Within DFT (LDA), Y5Ge3 (P6_3/mcm) is found to have an electronic density of states near the Fermi level (within about 0.4 eV) of 0.637 states/eV per atom.